Crystal & Space group & Functional & Mean atomic volume [Å3/atom] \\
\hline
BaCa$_2$F$_6$ & Immm, orthorhombic & PET-MAD-S 1.6 (machine-learned potential) & 15.5 \\